Calculated properties

| formula | symmetry | system | method | remark | local magnetic moment of the Ti defect atom along the cell's [μB] |
|---|---|---|---|---|---|
| orthorhombic TiSi (titanium silicide) | Pnma | added Ti atom, kick-out configuration on an Si site | GGA-PBEsol | it's magnetic in only some functionals | 0.00 |